{"formula": "Cd3Hg2Se5", "sg": "R3m", "xc": "r²SCAN", "unit-cell parameter a [Å]": 4.355, "unit-cell parameter c [Å]": 53.20}
{"formula": "SrCaSi", "sg": "F-43m", "xc": "HSE06", "calculated largest spacing between adjacent energy levels near the Fermi level [eV]": 0.937, "calculated E_LUMO − E_HOMO [eV]": 0.937}
{"formula": "cubic TiPdNiAl", "sg": "F-43m, no. 216", "case": "(110) surface plane, 6.4 Å thick", "xc": "r²SCAN", "mean nearest-neighbour distance [Å]": 2.524, "film thickness measured between the outermost atomic centers [Å]": 4.312, "shortest nearest-neighbor distance [Å]": 2.430}
{"formula": "MgYCu2", "sg": "Fm-3m", "case": "(110) surface, 4.6 Å film", "xc": "HSE06", "vacuum work function [eV]": 3.0}
{"formula": "tetragonal Ba2MgZn3Si4", "sg": "P-4m2, no. 115", "case": "K on the Ba site (K(Ba)), 1 out of 8", "xc": "r²SCAN", "unit-cell parameter a [Å]": 4.433, "unit-cell parameter c [Å]": 10.81, "doped-site bond distance d_avg, averaged over the 16 nearest neighbours [Å]": 3.422, "per-atom volume change ΔV/V_0 [%]": -0.581}
{"formula": "tetragonal Rb4Mg4Bi3As", "sg": "I4mm, no. 107", "xc": "SCAN+rVV10", "calculated bandgap energy [eV]": 0.6}
{"formula": "tetragonal KLaTi2O6", "sg": "P4/mmm, no. 123", "case": "neutral vacant Ti site (Va(Ti)), periodic cell with 40 atoms", "xc": "r²SCAN", "total spin magnetic moment of the cell [μB]": 3.999, "max. atomic spin moment m_s [μB]": 0.787}
{"formula": "AgAuCuSn", "sg": "P21/m", "case": "(100) surface, 10.2 Å film", "xc": "r²SCAN", "vacuum work function [eV]": 4.4}
{"formula": "CdCN2", "sg": "R-3m", "case": "Zn substituting for Cd, 1 in 8", "xc": "OFR2", "remark": "doubtful: it includes the strain energy of another functional's geometry", "energy of substitution [eV]": -0.1}
{"formula": "ScAlN2", "sg": "Pmm2", "case": "neutral N vacancy (site 6 of 6), 48-atom cell", "xc": "HSE06", "calculated largest spacing between adjacent energy levels near the Fermi level [eV]": 1.271, "calculated E_LUMO − E_HOMO [eV]": 0.000}
{"formula": "tetragonal RbNaMg2P2", "sg": "P4mm, no. 99", "xc": "PBEsol", "formation energy per atom [eV per atom]": -0.6}
{"formula": "Co2Ni", "sg": "I4/mmm", "case": "(100) surface, 6.1 Å film", "xc": "r²SCAN", "surface energy per unit area [J m⁻²]": 2.5}